Computed values

## SiMe3(NMe2) adsorbed on hydroxylated monoclinic ZrO2(001), with 7.5 bridging OH per nm², associative (non-dissociative) adsorption at 0.93 nm⁻²
ωB97M-V//r²SCAN+rVV10 results
remark: not checked against measurements
adsorption energy (negative if bound): -0.94 eV

## CH$_{3}$CH$_{2}$OH* on Cl-precovered Mo(110), 8.9 Cl nm⁻², periodic surface cell of 1.12 square nanometres
optB88-vdW//rev-vdW-DF2 results
remark: the same calculation in rev-vdW-DF2 missed its lab check on clean surfaces
adsorption energy (negative if bound): -0.34 eV